DFT results

Task: estimate the r²SCAN result for Li5Hf13N16 (Pm, No. 6).
Answer: formation enthalpy -1.72 eV per atom

Task: estimate the r²SCAN result for La8Ni4Br7 (C2/m).
Answer: formation enthalpy -1.33 eV per atom

Q: What does r²SCAN give for ZnBeS2 (Cm, No. 8)?
A: The formation enthalpy is -1.07 eV per atom.

Q: What does r²SCAN give for TiCoBi (F-43m)?
A: The formation enthalpy is -0.27 eV per atom.

Q: What does r²SCAN give for Cu6AuO8 (P2/m, No. 10)?
A: The formation enthalpy is -0.61 eV per atom.

Task: estimate the r2SCAN+rVV10 result for ZnAuF7 (Pmma, No. 51).
Answer: formation enthalpy -1.54 eV per atom

Task: estimate the r2SCAN+rVV10 result for InAlF4 (P4/mbm).
Answer: formation enthalpy -3.19 eV per atom

Task: estimate the r2SCAN+rVV10 result for RhTe (P63/mmc) (no spin).
Answer: formation enthalpy -0.35 eV per atom

Task: estimate the r²SCAN result for RaO (P63/mmc, No. 194).
Answer: formation enthalpy -2.49 eV per atom

Task: estimate the r²SCAN result for Ag2GeSeS2 (Cmc21, No. 36).
Answer: formation enthalpy -0.28 eV per atom

Task: estimate the r2SCANh result for Mg15BAsS15 (R3m, No. 160).
Answer: formation enthalpy -1.49 eV per atom

Q: What does r²SCAN give for TiTa4N5 (R-3m, No. 166)?
A: The formation enthalpy is -1.45 eV per atom.

Task: estimate the r²SCAN result for Rh4IrCd2SiB2 (P4/mbm, No. 127).
Answer: formation enthalpy -0.46 eV per atom

Q: What does r2SCAN+rVV10 give for MoTe2OF5 (P-1)?
A: The formation enthalpy is -2.03 eV per atom.

Q: What does r2SCAN+U give for K2FeAlO4 (C2221, No. 20)?
A: The formation enthalpy is -2.30 eV per atom.

Task: estimate the r2SCAN+rVV10 result for Zn3BeTe4 (R3m).
Answer: formation enthalpy -0.49 eV per atom

Task: estimate the r2SCAN+rVV10 result for Sr2InO3Cl (P-421m).
Answer: formation enthalpy -2.65 eV per atom

Task: estimate the r²SCAN result for HfW2Mo9N6 (Imm2).
Answer: formation enthalpy -0.40 eV per atom

Q: What does r²SCAN give for barite-type PbSO4?
A: The formation enthalpy is -1.59 eV per atom.
When it is measured, the formation enthalpy is -920 kJ/mol, or -1.59 eV/atom (anglesite, 298 K).

Task: estimate the rev-vdW-DF2 result for CuPt3Sn4Te4 (P1, No. 1).
Answer: formation enthalpy -0.39 eV per atom

Q: What does r²SCAN give for L12 Ag3Au?
A: The formation enthalpy is -0.06 eV per atom.

Task: estimate the r2SCAN+rVV10 result for LiPaO3 (I41/amd).
Answer: formation enthalpy -3.45 eV per atom

Task: estimate the r²SCAN result for AgHg2AlTe4 (I-42m).
Answer: formation enthalpy -0.32 eV per atom

Task: estimate the r²SCAN result for BaMgSbF (P4/nmm, No. 129).
Answer: formation enthalpy -2.21 eV per atom